Computed values

## Sr₄Bi₂O (space group #107)
a switching path (energies and Berry phases in r²SCAN) results
intrinsic ferroelectric switching field Esw: 0.8 MV/cm

## CdBeSe2 (space group Pna21)
a switching path (energies and Berry phases in r²SCAN+rVV10) results
intrinsic ferroelectric switching field Esw: 40.9 MV/cm

## barium zinc fluoride (space group #36)
a switching path (energies and Berry phases in r²SCAN+rVV10) results
intrinsic ferroelectric switching field Esw: 17.7 MV/cm

## AgHg₂BS₄ (space group #31)
a switching path (energies and Berry phases in r²SCAN) results
intrinsic ferroelectric switching field Esw: 25.5 MV/cm

## MgCd4Se5 (space group I-4)
a symmetry test for polarity (on r²SCAN+rVV10's structure) results
intrinsic ferroelectric switching field Esw: 0 MV/cm

## Sr₂Fe₂O₅ (space group #46)
a switching path (energies and Berry phases in r²SCAN+U+rVV10) results
intrinsic ferroelectric switching field Esw: 49.6 MV/cm

## La₃GaO₆ (space group #36)
a switching path (energies and Berry phases in r²SCAN+rVV10) results
intrinsic ferroelectric switching field Esw: 172.6 MV/cm

## Li₂SnSe₃ (space group #9)
a switching path (energies and Berry phases in r²SCAN+rVV10) results
intrinsic ferroelectric switching field Esw: 42.0 MV/cm

## YBiO3 (space group R3c)
a switching path (energies and Berry phases in r²SCAN) results
intrinsic ferroelectric switching field Esw: 18.7 MV/cm

## CuMg₂AlSe₄ (space group #121)
a symmetry test for polarity (on r²SCAN's structure) results
intrinsic ferroelectric switching field Esw: 0 MV/cm

## LuGaO₃ (space group #185)
a switching path (energies and Berry phases in r²SCAN+rVV10) results
intrinsic ferroelectric switching field Esw: 11.1 MV/cm

## chalcopyrite Ga₀.₅Al₀.₅As
a symmetry test for polarity (on r²SCAN+rVV10's structure) results
intrinsic ferroelectric switching field Esw: 0 MV/cm

## MgZn4S5 (space group Cmc21)
a switching path (energies and Berry phases in r²SCAN) results
intrinsic ferroelectric switching field Esw: 33.1 MV/cm